Simulation summary

Compound	Symmetry	Case	Method	Remark	Result
trigonal B1 Se1	P-3m1	two-dimensional crystal, 2 ML	LDA	-	directionally averaged hole effective mass (harmonic mean) 4.789 mₑ
hexagonal Be2 Hf1	P6/mmm	-	HSE06	-	density of electronic states g(E) within roughly 0.4 eV on either side of the Fermi level 0.412 states/eV per atom
rhombohedral Ga1 In1 S1 Se1	R3m	Co at the In position (next to 1 Ga and 3 S), dopant: Co, 12.5%	r2SCAN+D3(BJ)	-	lattice parameter a 3.796 Å; cell length c 47.79 Å; ⟨d⟩ from the doped site to its 4 NNs 2.309 Å; relative change in volume per atom -1.898 %
TiPtS4	P-3m1	N substituting for S (next to 3 Ti), 1 in 16	GFN1-xTB (tight binding)	doubtful: it relaxed to a cell whose proportions differ from the given one's by over 8%	density of electronic states g(E) within roughly 0.4 eV on either side of the Fermi level 0.435 states/eV per atom
monoclinic Ag2 Cu2 Ir2 Ni1	Cm	-	MS-PBEl	-	density of electronic states g(E) within roughly 0.4 eV on either side of the Fermi level 1.100 states/eV per atom
rhombohedral Cr2 Mo1 O6 V1	R3	Au at the Cr position (site 2 of 2), substituted fraction x = 1/8	PBEsol	-	substitutional energy 5.13 eV
tetragonal Hf1 Pb1 Pt2	P4/mmm	-	HSE06	-	calculated bandgap energy 0.00 eV
orthorhombic Mg1 O8 Si2 Zn3	Imm2	-	HSE06	-	calculated largest energy gap near the Fermi level 4.310 eV; calculated electronic gap between occupied and empty levels 4.310 eV
tetragonal Cu1 Hf4 Si1	P4/mcc	Zr at the Hf position, substituted fraction x = 1/16	HSE06	-	substitutional energy -0.08 eV
cubic N2 Sn1(001) surface	Pa-3	film thickness 5.1 Å	PBEsol	doubtful: the gap is so narrow that the bands may be crossed or inverted	calculated bandgap energy 0.04 eV
Ba2As	Fm-3m	(110) surface, 16.4 Å film	r2SCAN+SOC	-	density of electronic states g(E) within roughly 0.2 eV on either side of the Fermi level 0.744 states/eV per atom
tetragonal Mo1 N1 V1(100) surface	P4/nmm	film thickness 5.8 Å	r²SCAN	-	E_surf 2.70 J/m^2
orthorhombic Ag2 Pd1	Pnma	-	HSE06	-	density of electronic states g(E) within roughly 0.4 eV on either side of the Fermi level 0.253 states/eV per atom
Ni2InTe	Pbcm	(100) surface, 7.9 Å film	HSE12	-	calculated bandgap energy 0.00 eV
CaI2	-	sheet	TM	-	valence band maximum below the vacuum level 6.84 eV
YCu3P2	C2/m	(001) surface, 19.0 Å film	HSE06	-	workfunction 2.44 eV
NpAu2Si2	I4/mmm	neutral Si vacancy, 25-atom cell, from the pure elements	r²SCAN	doubtful: it includes the strain energy of another functional's geometry	E_form 1.12 eV
monoclinic Mn12 Ti1	C2/m	neutral Mn vacancy (14-fold site), simulation box of 26 atoms	LDA	-	density of electronic states g(E) within roughly 0.4 eV on either side of the Fermi level 1.368 states/eV per atom; spin polarisation near the Fermi level -0.27 %; cell spin magnetic moment 0.846 μB; largest atomic spin magnetic moment 1.513 μB
trigonal Er1 O9 Y5	P31m	pair in the middle configuration	HISS	-	cell spin magnetic moment 6 μB; largest atomic spin magnetic moment 2.957 μB
Ti2NAs	R3m	(11-20) surface, 4.7 Å film	HSE06	-	calculated direct gap Eg,dir 0.403 eV
tetragonal Ga1 Ir2 La1 Ti1(100) surface	I-4m2	film thickness 4.1 Å	PBEsol	-	workfunction 3.65 eV
monoclinic Co2 Pt1 Rh1 V2	Pm	-	MACE-MPA-0 (machine-learned potential)	-	V/N 13.0 A^3/atom
cubic Al1 Rh7	Fm-3m	neutral Rh vacancy (next to 12 Rh), simulation box of 32 atoms	HSE06	-	density of electronic states g(E) within roughly 0.4 eV on either side of the Fermi level 0.641 states/eV per atom
tetragonal Mo1 Ni2 Pt1(100) surface	I-4m2	film thickness 3.6 Å	r²SCAN	-	E_surf 2.67 J/m^2
orthorhombic Pb1 Rh6 Sn1	Cmmm	-	PBEsol	doubtful: it relaxed to a cell whose proportions differ from the given one's by over 8%	E_form -0.09 eV atom⁻¹
Zr3Pd4Ge2Si2	C2/m	neutral Pd-on-Ge antisite, 33-atom cell, from the pure elements	PBEsol	-	E_form 1.27 eV
CdPo	F-43m	(110) surface, 9.5 Å film	TASK	-	valence band maximum below the vacuum level 5.13 eV
tetragonal Cr2 Pd9 Sc1	P4/mmm	neutral Cr-on-Pd antisite defect (site 3 of 4), simulation box of 48 atoms	r²SCAN	not the ground state	average outward breathing displacement of the defect's nearest neighbours -0.008 Å; greatest distance moved by any host atom 0.093 Å
trigonal Co8 Hf1 Mg3	P3m1	neutral Co vacancy (site 1 of 4), supercell size: 36 atoms, reference: pure elements	r²SCAN	doubtful: it includes the strain energy of another functional's geometry	E_form 1.42 eV
hexagonal Ag1 Cu1 Mg3 Y3 Zn1	P-6	neutral interstitial Zn, supercell size: 27 atoms, reference: pure elements	PBEsol	doubtful: a label or description may not fit the structure that was computed	E_form 0.66 eV
orthorhombic Cu1 Pd6 Zn2(100) surface	Fmmm	film thickness 4.0 Å	r²SCAN	-	calculated bandgap energy 0.00 eV
tetragonal B2 Fe2 N3 Y3(100) surface	I4/mmm	film thickness 3.4 Å	r²SCAN	doubtful	spin polarisation near the Fermi level -24.91 %